Computed values

| Formula | Symmetry | System | Functional | Remark | Result |
|---|---|---|---|---|---|
| CuPd7P2(100) surface | I4/mmm | slab thickness = 3.9 Å | BEEF-vdW | doubtful | electronic density of states near the Fermi level (within about 0.2 eV) 0.350 states/eV per atom |
| NiCo6Ti5 | C2/m | neutral point defect V_Co (next to 5 Co, 2 Ni and 6 Ti), 24-atom supercell | r²SCAN | - | electronic density of states near the Fermi level (within about 0.4 eV) 0.731 states/eV per atom |
| SnZnYb(10-10) surface | P6_3mc | slab thickness = 11.9 Å | GGA-PBEsol | - | vacuum work function 4.50 eV |
| Al4Ni5Sc | P4/mmm | point defect Cu_Ni (14-fold site), 1/20 substitution | DFT-LDA | doubtful: it includes the strain energy of another functional's geometry | substitution energy E_sub 0.83 eV |